First-principles data

Calculations on orthorhombic Y$_{3}$AsSb$_{2}$ in Fmmm with HSE06 yield a bulk modulus B of 68 GPa. Calculations on the (10$\bar{1}$0) hexagonal TiTaAl surface in P6$_{3}$/mmc (7.9 Å thick) with LDA yield a D(E) averaged from about 0.2 eV below to about 0.2 eV above E$_{F}$ of 0.978 states/eV per atom. Calculations on an atomically thin sheet of rhombohedral ZnTe in R$\bar{3}$m (thickness of 2 layers) with mTASK yield a hole effective mass m$_{h}$* harmonically averaged over directions of 0.264 m_0. Calculations on monoclinic MnCo$_{2}$Ni$_{12}$ in C2/m with MEAM (force field) yield a VRH shear modulus G of 87.79 GPa, a Young's modulus E in the Hill approximation of 228.4 GPa, a maximum zone-centre vibrational frequency of the computational cell of 299.6 cm⁻¹, a formation energy referenced to the R$\bar{3}$m phases of CoNi$_{4}$ and MnNi$_{4}$ of -9.404 meV per atom, a Poisson's ratio (Voigt–Reuss–Hill average) of 0.301 and a polycrystalline longitudinal sound velocity of 5.909 km s⁻¹. With r2SCAN, we obtain for a neutral vacancy on the In sublattice (VIn) in hexagonal Zr$_{4}$InC$_{2}$Se in P$\bar{6}$m2 (vs. pure elements, 32 atoms/cell) an energy of formation of 2.84 eV. With r2SCAN, we obtain for the (10-10) surface of KFeMo2O8 in P-3m1 (14.8 Å film) a VBM depth below vacuum of 5.87 eV. Calculations on tetragonal Ca$_{2}$Ni$_{3}$AgSb$_{4}$ in P$\bar{4}$m2 with r2SCAN yield a cell length a of 4.457 angstrom and a cell parameter along the c axis of 10.51 angstrom. Calculations on a Sn dopant on a Ta site (SnTa) in trigonal TaNb$_{2}$MoC$_{2}$ in P3m1 (substitution level 1/4) with r2SCAN yield a cell length a of 3.106 angstrom, a cell parameter along the c axis of 9.876 angstrom, a mean dopant–neighbour distance over the 3 closest atoms of 2.482 angstrom and a change in cell volume per atom of 1.010 %. With PBEsol, we obtain for hexagonal MnPtGe in P$\bar{6}$m2 a cell length a of 4.235 angstrom, a cell parameter along the c axis of 2.830 angstrom, a ρ of 12.19 g/cc, a mean nearest-neighbor separation of 2.572 angstrom and a shortest interatomic distance of 2.445 angstrom. With HSE06, we obtain for a Pd dopant on a Co site (PdCo) (11-fold site) in hexagonal CaCo$_{6}$As$_{4}$ in P$\bar{6}$m2 (substitution level 1/18) (remark: doubtful: it includes the strain energy of another functional's geometry) a substitution energy of -0.62 eV. Calculations on tetragonal CoPdNi$_{2}$ in P4/mmm with PET-OMat-S (machine-learned potential) (remark: without LO-TO splitting) yield an ω$_{max}$(Γ) of 268 cm⁻¹. Calculations on the (001) cubic Ca$_{3}$Ni$_{4}$In$_{4}$ surface in I$\bar{4}$3m (11.5 Å thick) with HISS yield a work function Φ of 4.09 eV. Calculations on a neutral vacancy on the Sn sublattice (VSn) in tetragonal ordered RuGe$_{0.5}$Sn$_{0.5}$ in P4/mmm (calculated in a cell of 32 atoms) with HSE06 yield a D(E) averaged from about 0.4 eV below to about 0.4 eV above E$_{F}$ of 0.236 states/eV per atom. Calculations on a Co dopant on a Fe site (CoFe) in tetragonal FeGa$_{3}$ in P4$_{2}$/mnm (substitution level 1/8) with optPBE-vdW (remark: doubtful: the moment doesn't fit the electron count, so bands are partly filled on this k-mesh) yield a total magnetic moment per cell of 0.851 μ_B and a largest single-site spin moment (m$_{max}$) of 0.345 μ_B. With PBEsol, we obtain for monoclinic Zr$_{2}$CoGa in P2$_{1}$/m a D(E) averaged from about 0.4 eV below to about 0.4 eV above E$_{F}$ of 0.860 states/eV per atom. Calculations on the (100) tetragonal NaAg$_{2}$Cl$_{3}$ surface in I4/mmm (5.8 Å thick) with PBEsol yield a CBM depth below vacuum of 3.77 eV.